Calculated properties

## adsorbed TiBr₄ on bare Ru(0001), adsorbed as the whole molecule, 0.99 per square nanometre
r2SCAN+rVV10 results
remark: partly dissociated, with a bond stretched by over 18%
deformation energy of the surface: 0.25 eV
ΔE_def of the adsorbate: 4.13 eV
interaction energy of adsorbate and substrate frozen in their adsorbed geometries: -8.80 eV
non-local van der Waals contribution to the adsorption energy: -1.02 eV
zero-point vibrational energy difference upon adsorption: 0.00 eV
largest harmonic wavenumber of the adsorbed species: 284 1/cm

## the reaction CFCOH* → CFCO* + H* on Rh(211)
harmonic transition-state theory on rev-vdW-DF2 results
remark: this method missed its lab check on barriers
log10 of the forward rate constant in s⁻¹ at 200 °C: 6.2
log10 of the forward rate constant in s⁻¹ at 300 °C: 7.4
log10 of the forward rate constant in s⁻¹ at 400 °C: 8.3
log10(k_rev/s⁻¹) at 300 °C, per site at unit coverages: 3.5
log10 of the reactive sticking probability at 300 °C: 0.0

## gas-phase ion-pair formation e⁻ + HNsBu2 → CH3CHNHCH(CH3)CH2CH3⁺ + C2H5⁻ + e⁻, parent molecule: di-sec-butylamine
ωB97M-V//ωB97X-D3(BJ) results
remark: not checked against measurements
thermodynamic threshold (T = 0 K): 8.62 eV

## the second transition state in the aqueous cleavage of the Si-O bond of Si(OSiH3)2(OH)-OSiH3 (a cluster model of SiO2) by HF with H3O⁺, 3 further explicit waters, etchant at 1 mol/L, its parts already together, associative path; at this point: H transfer
B3LYP-D4/C-PCM results
distance between the central Si and the leaving O: 1.818 Å
imaginary frequency magnitude: 504 1/cm

## Cu [Fm-3m], free-standing 5.01 nm thick (100) film, 28 atomic layers, 300 K, current along [001]
RPBE on rescaled r2SCAN geometries results
remark: not checked against measurements
ballistic conductance per unit width G/W: 68.5 G₀/nm
ballistic conductance per unit area: 1.03 ×10¹⁵ S/m²
ballistic G/A as a fraction of the bulk value: 0.982
conductivity normalised by its bulk value at the same constant τ: 0.965

## β-Ga2O3 [C2/m], C on O's site next to interstitial H, charge 0, spin 1/2, on the O site with 3 Ga at a mean 1.91 Å, about Cs symmetry, nucleus: Ga with 3 O at 1.84 to 1.88 Å and 1 C at 1.91 Å, 1.91 Å from the atom with the most spin
HSE06 hybrid DFT results
remark: this charge is never the stable one; the isotropic part lacks core polarization
gallium-69 contact hyperfine constant: -147 MHz
Ga-69 dipolar hyperfine constant A_dip (A∥ = A_iso + 2A_dip): 3.31 MHz

## the reaction CH3C(O)O* → CH2C(O)O* + H* on Mo(321)
RPBE//rev-vdW-DF2 results
Ea from the adsorbed reactant: 1.50 eV

## C [#227], uniaxial tension along [100] superimposed on a constant hydrostatic tensile stress of 2 GPa, other stress components relaxed, stress and strain relative to the hydrostatic state
r2SCAN meta-GGA results
remark: on a k-mesh that may miss the band edges
computed bandgap under a tensile strain of 0%: 4.35 eV
computed bandgap under a tensile strain of 1%: 4.19 eV
computed bandgap under a tensile strain of 2.5%: 3.95 eV
computed bandgap under a tensile strain of 5%: 3.57 eV
computed bandgap under a tensile strain of 7.5%: 3.22 eV
computed bandgap under a tensile strain of 10%: 2.90 eV

## (100)-oriented θ-CuAl₂ surface ending in a layer of Al and bearing a single H adatom in each cell, (Al) subsurface layer 1.09 Å below the top layer as cut, in-plane cell area 115 Å²
PBEsol + Boltzmann transport results
remark: the same calculation in r2SCAN missed its lab check on pure metals; the bare face reconstructs in this cell
complement of the specularity parameter, 1 - p (0 for specular scattering): 0.462
surface-scattering contribution to the resistivity–thickness product per surface, thick-film limit, averaged over current directions: 6.53 μΩ cm nm
surface-scattering contribution to the resistivity–thickness product per surface, thick-film limit, current along [001]: 5.28 μΩ cm nm
surface-scattering contribution to the resistivity–thickness product per surface, thick-film limit, current along [010]: 7.76 μΩ cm nm
σd (diffuse scattering, per defect): -0.4 Å²
rise in ρd above the clean-surface value, normalised to one defect per nm²: -0.05 μΩ cm nm

## Ta [Im-3m], in biaxial tension in (100), equal strains in the plane, free along its normal
r2SCAN meta-GGA results
initial biaxial modulus: 226 GPa

## freestanding (001)-oriented film of θ-phase Al₂O₃ (C2/m, 8 cation layers thick), hkl relative to a 11.8 Å × 2.9 Å × 5.6 Å cell, unpassivated
one-shot HSE06 on r2SCAN+rVV10 orbitals and geometries results
remark: not checked against measurements; the k-mesh can miss a band edge
bulk-referenced electron affinity (average of the two surfaces): 4.44 eV

## perovskite SrTiO3 with 4 Ca for Sr in 8 formula units, one quasi-random cell, (001) film clamped to the lattice of SrRuO3, space group Pm, pseudocubic axes a ≤ b
DFT-LDA results
remark: not checked against measurements; the perovskite cell's tilts and polarity may come from its cation order; for one orientation of the dopants
mean interoctahedral B–X–B bond angle: 159.8 °

## O vacancy near the amorphous Al₂O₃/β-Ga₂O₃(-201) interface, 5.4 Å into the amorphous Al2O3 from interface 2, at a site bonded to 3 Al, Fermi level at the VBM of β-Ga2O3, against O2 molecules
r2SCAN meta-GGA results
remark: one site in one model; not converged with the cell's size; not checked against measurements
formation energy, charge state +1: 3.25 eV

## 4-layer WSe₂ system with the bottom-to-top layer order AbA, CaC, AbA, BcB, sites labeled bottom to top, uppercase for anions and lowercase for cations
r2SCAN+rVV10 results
remark: not checked against measurements
difference in mean electrostatic potential at the atomic sites (layer 2 minus layer 1, counted from the bottom): 53.1 mV
charge transfer (CT) in electrons from lower layer 1 to upper layer 2: -1.49 ×10¹² cm⁻²
difference in mean electrostatic potential at the atomic sites (layer 3 minus layer 2, counted from the bottom): -47.1 mV
charge transfer (CT) in electrons from lower layer 2 to upper layer 3: 1.45 ×10¹² cm⁻²
difference in mean electrostatic potential at the atomic sites (layer 4 minus layer 3, counted from the bottom): -54.0 mV
charge transfer (CT) in electrons from lower layer 3 to upper layer 4: 1.47 ×10¹² cm⁻²

## polar orthorhombic HfO₂ [#29], vacancy–vacancy complex (V_{O}–V_{Hf}), charge-state-specific ground-state geometry
DD-r2SCAN results
remark: not checked against measurements
minimum principal component of the elastic dipole tensor, charge state -2, Fermi level at the valence band maximum (positive for expansion): 2.2 eV
intermediate principal value of the elastic dipole tensor (positive = expansive) for charge state -2, Fermi level at the VBM: 8.5 eV
largest principal value of the elastic dipole tensor in charge state -2 with the Fermi level at the VBM (positive for lattice expansion): 15.7 eV

## amorphous InGaZnO₄ quenched at 270 K/ps, Zn atom (bonded to 4 O; 3.24 Å from the defect) at interstitial H (charge -1; as a hydroxyl; nearest metals Zn at 2.4 Å, Zn at 2.5 Å, Ga at 2.5 Å, Zn at 2.9 Å and Zn at 3.1 Å)
r2SCAN meta-GGA results
remark: such values missed their lab check; a learned potential made the glass; metals trap two of the electrons, and in HSE06 such forms are almost never as stable as charge +1
⁶⁷Zn quadrupolar coupling constant C_Q: 17.6 MHz
electric field gradient asymmetry parameter: 0.61

## Si–Si oxidation by HO₂⁻(aq) in silicon modeled as the Si(OH)₃-SiH₃ cluster, multistep oxidation in 1 M etchant with 2 extra explicit solvent waters
r2SCAN-D4/SMD//B3LYP-D4 results
remark: this method missed its lab check
G(reactant complex) − G(separated reactants) at 25 °C: -16.6 kJ mol⁻¹
ΔG_TS1 relative to the sum of the isolated reactants (Si–O bond making, T = 25 °C): 11.5 kJ mol⁻¹
ΔG of the adduct intermediate with respect to the separate reactants at 25 °C: -2.1 kJ mol⁻¹
free energy of the second transition state (Si–O bond forming, Si–Si and O–O bonds breaking, hydrogen transfer) with respect to the isolated reactants at 25 °C: -11.9 kJ mol⁻¹
relative Gibbs energy of the post-reaction complex (25 °C, separated reactants as zero): -547.2 kJ mol⁻¹

## the reaction Al(CH3CH(CH2)CH3)2Cl* → Al(CH3CH(CH2)CH3)Cl* + CH3CH(CH2)CH3* on Al-terminated Al3Ti(110)
harmonic transition-state theory on rev-vdW-DF2 results
remark: this method missed its lab check on barriers; the saddle has no imaginary mode on a rigid slab
log10 of the forward rate constant in s⁻¹ at 200 °C: 10.6
log10 of the forward rate constant in s⁻¹ at 300 °C: 10.9
log10 of the forward rate constant in s⁻¹ at 400 °C: 11.1
log10(k_rev/s⁻¹) at 300 °C, per site at unit coverages: 8.4
log10 of the reactive sticking probability at 300 °C: 0.0

## amorphous In-Ga-Zn oxide (In:Ga:Zn = 1:1:2), Ga atom (bonded to 4 O; 3.35 Å from the defect) at an O vacancy holding two H (charge 0; as two H on metals; the missing O was bonded to 2 In and 2 Zn; nearest metals Zn at 1.8 Å, In at 2.2 Å, In at 2.4 Å, Zn at 3.0 Å and Ga at 3.4 Å)
LAK on r2SCAN geometries results
remark: such values missed their lab check; a learned potential made the glass
⁷¹Ga quadrupolar coupling constant C_Q: 16.1 MHz

## gas-phase dissociation TeHPh⁺ → TeH⁺ + Ph
ωB97M-V//ωB97X-D3(BJ) results
remark: not checked against measurements
ΔE of dissociation at 0 K: 3.82 eV

## perovskite BaTiO3 with 5 Ca for Ba in 8 formula units, one quasi-random cell, stress-free, space group Pmm2
r2SCAN+rVV10 results
remark: not checked against measurements
fractional contribution of oxygen to the valence band edge: 0.99
Ti contribution to the conduction band minimum: 0.95

## clean W(110) vs. a-Si₃N₄ bearing 4.3 NH₂/nm² and 4.3 NH/nm², initial uptake of tetrakis(dimethylamido)hafnium after the inhibitor butanoic acid (100 Pa; a full layer wherever it stays), gas-phase precursor at a pressure of 10 Pa
transition-state theory on optB88-vdW//r2SCAN+rVV10 (no better than guessing on published processes) results
remark: r2SCAN+rVV10 missed its lab check on sticking probabilities; first steps on ideal surfaces, not a film's selectivity; one patch of a glass that a learned potential made; the limits are for a further step that takes 1 s or no time; the slab has a lower form; this approach missed its lab check on selectivity; uptake on Si3N4 may be too low; uptake on W(110) is rough
minimum log10 ratio of the uptake rate on W(110) to that on Si₃N₄ at 150 °C: 52.5
minimum log10 ratio of the uptake rate on W(110) to that on Si₃N₄ at 250 °C: 42.5
minimum log10 ratio of the uptake rate on W(110) to that on Si₃N₄ at 350 °C: 35.6
upper bound of log_10(r_W(110)/r_Si₃N₄), r = uptake rate, at 150 °C: 54.8
upper bound of log_10(r_W(110)/r_Si₃N₄), r = uptake rate, at 250 °C: 44.3
upper bound of log_10(r_W(110)/r_Si₃N₄), r = uptake rate, at 350 °C: 37.2

## tantalum carbide TaC [#225], randomly distributed Ru_Ta substitutional defects, c = 12.0/100 per lattice site, or 24% relative to Ta sites only, static ions, directional average
PBEsol + Kubo-Greenwood results
remark: not checked against measurements
residual resistivity ρ0: 202 μΩ cm
residual electrical resistivity normalized by defect concentration: 17 μΩ cm per % of sites

## substitutional H on an O site in amorphous gallium zinc oxide (Ga/Zn = 1/5), defect charge +1, three Zn–H bonds of 1.78, 1.83 and 1.93 Å, nearest O at 2.91 Å from H
r2SCAN meta-GGA results
remark: a learned potential made the glass; this method's wavenumbers just missed their lab check
harmonic ν_max of H: 1110 1/cm
q_Bader(H): -0.46 e

## isolated system of one neutral bromine atom and one neutral silver atom, lowest potential curve found, separated-atom asymptote set to zero
scalar-relativistic r2SCAN results
remark: not checked against measurements
two-body interaction energy at 0.7 Å separation: 799.1 eV
two-body interaction energy at 0.8 Å separation: 491.8 eV
two-body interaction energy at 0.9 Å separation: 300.3 eV
two-body interaction energy at 1 Å separation: 183.1 eV
two-body interaction energy at 1.1 Å separation: 113.1 eV
two-body interaction energy at 1.2 Å separation: 70.73 eV

## W substituting for Ru at the Σ3 (111)[1-10] symmetric tilt grain boundary in CsCl-type RuAl, most stable site, one solute atom per 0.62 nm²
r2SCAN meta-GGA results
shortest W-Ru distance from the solute: 2.38 Å
shortest W-Al distance from the solute: 2.60 Å
atoms-in-molecules (AIM) charge of the W solute atom: -0.02 e
Hirshfeld spin moment of the W solute: 0.00 μB
V_Voronoi of the W solute: 13.9 Å³

## GeO2 [P42/mnm], slip by [10-1] on (101), between atomic planes 0.74 Å apart
HSE06 on r2SCAN geometries results
remark: not checked against measurements
γus (normal relaxation only): 4305 mJ/m²

## [MoO₂(C₆H₅O)(OH)(H₂O)₂] in water, distorted octahedral, singlet, ligand bound by 1 phenolic O; ligand, in any protonation state: phenolate
ωB97M-V/SMD//B3LYP-D4 with no outer waters results
Wiberg bond order from Mo to the ligand's phenolic O: 0.67
lowest molybdenum–oxido Wiberg bond order: 1.70
highest WBI among the Mo–oxo bonds: 1.73
Wiberg index W_Mo–OH: 0.74
minimum molybdenum–water Wiberg bond index: 0.17
largest Mo–water Wiberg bond order: 0.18

## amorphous In-Ga-Zn oxide (In:Ga:Zn = 1:3:6), Ga atom (neighbours O at 1.81, 1.84 and 1.85 Å; H at 1.73 Å; nearest metal Zn at 2.95 Å; 1.73 Å from the defect) at an O vacancy holding two H (charge +2; as one H on metal and a hydroxyl; the missing O was bonded to 1 In, 1 Ga and 2 Zn; nearest metals Ga at 1.9 Å, Zn at 2.0 Å, Zn at 2.2 Å, In at 3.1 Å and Ga at 3.5 Å)
HSE06 ΔSCF on r2SCAN geometries results
remark: not checked against measurements; a learned potential made the glass; without the cell's charged background, about 0.2 eV higher per unit of positive charge
XPS chemical shift ΔEb of the Ga 2p level relative to its mean in the defect-free film: 0.44 eV

## single Cu atom adsorbed at an A-type, square-microfaceted step of Ir(111)
transition-state theory on PBEsol with r2SCAN+rVV10's prefactor results
remark: the same calculation in r2SCAN+rVV10 missed its lab check on barriers
per-path rate constant for interlayer hopping down the step at 25 °C: 4.3e+08 s⁻¹
per-path rate constant for interlayer hopping down the step at 100 °C: 2.4e+09 s⁻¹
per-path rate constant for interlayer hopping down the step at 250 °C: 1.7e+10 s⁻¹
per-path rate constant for interlayer hopping down the step at 400 °C: 5e+10 s⁻¹

## zirconium nickel phosphide Zr₄NiP [#124], relaxed using the r2SCAN functional
r2SCAN meta-GGA results
average carrier speed at the Fermi level: 2.82 ×10⁵ m/s

## amorphous In-Ga oxide (In:Ga = 3:1), O atom (bonded to 1 In and 2 Ga; 3.54 Å from the defect) at interstitial H (charge +1; as a hydroxyl; nearest metals In at 2.4 Å, Ga at 2.7 Å, In at 2.7 Å, In at 2.8 Å and In at 2.9 Å)
HSE06 on r2SCAN geometries results
remark: such values missed their lab check; a learned potential made the glass
C_Q(¹⁷O): 6.29 MHz